Relaxed structures from a DFT study of WF6 adsorbed on fluorinated bixbyite In2O3(111), with 10.1 F per nm²

They can include metastable forms and reference structures, such as a clean host or a free molecule. Learned potentials proposed many of the starting structures, and made any amorphous part.

A slab (F24In48O63W), relaxed in r2SCAN+rVV10 with the first 40 atoms held:
136
Lattice="14.3236 0 0 -7.1618 12.4046 0 0 0 30" pbc="T T F"
O -0.072 6.263 5
O 1.769 9.211 5
O -1.705 9.331 5
O 3.417 6.011 5.369
O -3.668 6.436 5.37
O 0.243 12.359 5.369
O 10.505 0.03 5.508
O 8.788 2.981 5.468
O 1.933 3.287 5.507
O 5.347 3.3 5.468
O 7.343 6.12 5.468
O 9.039 9.083 5.508
In -0.003 8.268 5.784
In 6.966 1.944 5.857
In 9.152 5.06 5.857
In 5.36 5.396 5.857
In -1.804 5.543 5.966
In 3.259 8.071 5.965
In -1.462 11.191 5.966
In 10.611 2.016 6.104
In 3.6 2.203 6.105
In 1.517 5.307 6.093
In 7.268 8.181 6.105
In -3.327 8.433 6.094
In 1.802 11.065 6.093
In 0.326 2.225 6.333
In -5.4 11.005 6.333
In 5.066 11.575 6.333
O 1.904 0.682 6.372
O 12.775 1.308 6.37
O 6.798 10.41 6.373
O 5.116 0.781 6.595
O 11.085 4.04 6.595
O 5.277 7.579 6.595
O -0.346 4.232 6.854
O 3.665 9.989 6.854
O -3.326 10.585 6.854
O 1.596 7.308 7.069
O -1.633 7.364 7.07
O 0.03 10.133 7.069
O 7.245 2.198 7.936
O 5.439 5.05 7.933
O 8.792 5.13 7.919
O 10.546 1.803 8.228
O 3.436 2.377 8.226
O 7.455 8.182 8.227
O -3.917 8.27 8.311
O 1.932 4.909 8.373
O 1.969 11.624 8.389
O 0.315 2 8.5
O -5.626 11.137 8.481
O 5.306 11.669 8.467
In 10.532 4.021 8.746
In 5.335 1.293 8.758
In 12.586 1.341 8.788
In 5.609 7.093 8.777
In 2.046 0.832 8.857
In 6.861 10.193 8.853
In 7.151 4.076 8.957
In 0.03 4.184 8.987
In -3.619 10.267 8.979
In 3.548 10.325 8.975
In 8.945 6.939 9.075
In 1.785 6.987 9.119
In -2.049 7.384 9.112
In 8.727 1.158 9.171
In 3.795 4.289 9.158
In 0.233 10.467 9.151
O 5.17 9.041 9.54
O -3.259 12.307 9.468
O 6.843 0.108 9.648
O -1.919 3.4 9.553
O -0.253 6.316 9.574
O -1.622 9.479 9.563
O 10.8 5.9 9.744
O 3.828 6.473 9.75
O 1.814 9.045 9.726
O 5.476 3.114 9.93
O 8.941 3.244 9.948
O 7.084 5.926 9.957
O 12.764 0.928 10.88
O 1.758 0.824 10.977
O 7.157 10.434 10.973
O 3.685 10.821 11.038
O 8.906 7.592 11.082
O -3.905 10.124 11.136
O 0.201 4.059 11.152
O 8.979 0.867 11.35
O 3.36 4.189 11.267
F 1.731 6.438 11.318
O -1.983 7.434 11.428
O 0.113 10.548 11.512
In -1.537 2.936 11.677
F 5.821 7.426 11.744
In -1.797 9.461 11.746
In -3.727 12.17 11.687
In 6.996 0.211 11.817
In -0.333 6.174 11.773
In 5.275 9.543 11.758
O 5.067 0.962 11.924
In 3.821 6.362 11.919
In 10.559 6.466 11.907
In 1.953 9.568 11.929
In -7.087 12.396 11.852
F 7.101 2.697 11.963
In 4.949 3.002 12.048
In 7.48 6.138 12.014
In 10.872 0.194 12.123
In 9.199 2.978 12.056
F -2.163 4.957 12.343
In 8.704 9.278 12.319
O 9.175 5.011 12.414
O 3.573 8.39 12.405
F 5.659 5.041 12.519
F 0.29 8.149 12.548
O 11.067 2.239 12.6
In 1.73 3.776 12.577
F 0.093 2.046 12.925
F -2.235 10.99 13.029
F -5.458 11.387 13.025
F 5.504 11.772 13.018
F -3.802 8.317 13.143
F 3.1 2.42 13.265
F 6.771 9.494 13.264
F 2.437 11.232 13.261
F 0.356 5.144 13.482
F 2.989 5.325 13.533
F 8.069 7.405 13.522
F 7.232 0.618 13.918
F 8.467 2.676 14.176
F 5.838 2.752 14.171
W 7.108 1.957 15.42
F 5.639 0.881 15.652
F 8.588 0.974 15.87
F 7.199 3.743 15.85
F 6.942 1.939 17.259

A slab (F24In48O63W), relaxed in r2SCAN+rVV10 with the first 40 atoms held:
136
Lattice="14.3236 0 0 -7.1618 12.4046 0 0 0 30" pbc="T T F"
O -0.072 6.263 5
O 1.769 9.211 5
O -1.705 9.331 5
O 3.417 6.011 5.369
O -3.668 6.436 5.37
O 0.243 12.359 5.369
O 10.505 0.03 5.508
O 8.788 2.981 5.468
O 1.933 3.287 5.507
O 5.347 3.3 5.468
O 7.343 6.12 5.468
O 9.039 9.083 5.508
In -0.003 8.268 5.784
In 6.966 1.944 5.857
In 9.152 5.06 5.857
In 5.36 5.396 5.857
In -1.804 5.543 5.966
In 3.259 8.071 5.965
In -1.462 11.191 5.966
In 10.611 2.016 6.104
In 3.6 2.203 6.105
In 1.517 5.307 6.093
In 7.268 8.181 6.105
In -3.327 8.433 6.094
In 1.802 11.065 6.093
In 0.326 2.225 6.333
In -5.4 11.005 6.333
In 5.066 11.575 6.333
O 1.904 0.682 6.372
O 12.775 1.308 6.37
O 6.798 10.41 6.373
O 5.116 0.781 6.595
O 11.085 4.04 6.595
O 5.277 7.579 6.595
O -0.346 4.232 6.854
O 3.665 9.989 6.854
O -3.326 10.585 6.854
O 1.596 7.308 7.069
O -1.633 7.364 7.07
O 0.03 10.133 7.069
O 7.245 2.198 7.936
O 5.439 5.05 7.933
O 8.792 5.13 7.919
O 10.546 1.803 8.228
O 3.436 2.377 8.226
O 7.455 8.182 8.227
O -3.917 8.269 8.311
O 1.932 4.909 8.373
O 1.969 11.624 8.389
O 0.315 2 8.5
O -5.626 11.137 8.481
O 5.306 11.669 8.467
In 10.533 4.022 8.746
In 5.335 1.292 8.758
In 12.586 1.341 8.788
In 5.609 7.093 8.777
In 2.046 0.832 8.857
In 6.861 10.193 8.854
In 7.151 4.076 8.957
In 0.03 4.184 8.987
In -3.619 10.267 8.978
In 3.548 10.325 8.976
In 8.945 6.939 9.075
In 1.785 6.987 9.119
In -2.049 7.384 9.112
In 8.727 1.158 9.171
In 3.795 4.289 9.158
In 0.233 10.467 9.151
O 5.17 9.041 9.54
O -3.26 12.306 9.467
O 6.844 0.107 9.648
O -1.919 3.4 9.553
O -0.254 6.316 9.574
O -1.622 9.479 9.563
O 10.8 5.9 9.745
O 3.828 6.473 9.75
O 1.814 9.045 9.727
O 5.476 3.114 9.93
O 8.941 3.244 9.948
O 7.084 5.926 9.958
O 12.764 0.928 10.88
O 1.758 0.824 10.977
O 7.157 10.433 10.974
O 3.685 10.821 11.039
O 8.906 7.591 11.083
O -3.905 10.124 11.136
O 0.201 4.059 11.152
O 3.361 4.189 11.267
F 1.731 6.438 11.318
O 8.979 0.867 11.35
O -1.983 7.434 11.429
O 0.112 10.547 11.513
In -1.536 2.936 11.677
F 5.821 7.426 11.745
In -1.798 9.462 11.747
In -3.727 12.17 11.687
In 6.997 0.211 11.818
In -0.332 6.174 11.774
In 5.275 9.542 11.759
O 5.067 0.962 11.92
In 3.821 6.362 11.919
In 10.559 6.466 11.908
In 1.952 9.568 11.93
In -7.087 12.396 11.852
F 7.101 2.699 11.965
In 4.949 3.002 12.047
In 7.481 6.137 12.015
In 10.872 0.194 12.124
In 9.2 2.978 12.055
F -2.163 4.957 12.343
In 8.704 9.278 12.32
O 9.175 5.011 12.416
O 3.573 8.39 12.406
F 5.659 5.04 12.521
F 0.291 8.148 12.549
O 11.068 2.239 12.6
In 1.73 3.776 12.576
F 0.093 2.046 12.925
F -2.237 10.992 13.028
F -5.458 11.386 13.025
F 5.504 11.772 13.018
F -3.802 8.318 13.144
F 3.1 2.419 13.264
F 6.771 9.494 13.265
F 2.436 11.232 13.261
F 0.356 5.143 13.482
F 2.989 5.324 13.533
F 8.069 7.405 13.523
F 7.225 0.611 13.919
F 5.837 2.744 14.171
F 8.472 2.662 14.175
W 7.109 1.954 15.42
F 5.642 0.877 15.662
F 7.204 3.743 15.839
F 8.582 0.961 15.873
F 6.947 1.95 17.259
